DFT results

[r²SCAN] InGaZnO4 in the amorphous state, In atom (neighbours O at 2.07, 2.11, 2.12, 2.15 and 2.24 Å; nearest metal Zn at 3.02 Å; 4.77 Å from the defect) at an O vacancy (charge +1; the missing O was bonded to 1 In and 3 Ga; nearest metals Ga at 2.0 Å, Ga at 2.3 Å, Ga at 2.4 Å, In at 2.5 Å and Ga at 3.7 Å) (remark: not checked against measurements; a learned potential made the glass; it may ionize in a larger cell; this method's Ga and In couplings were 30 to 70% too small in two measured radicals; the isotropic part lacks core polarization; this form is never the stable one in HSE06): isotropic ¹¹⁵In hyperfine coupling = 315 MHz, principal ¹¹⁵In hyperfine value (smallest in size) = 312 MHz, principal ¹¹⁵In hyperfine value (middle in size) = 313 MHz, principal ¹¹⁵In hyperfine value (largest in size) = 319 MHz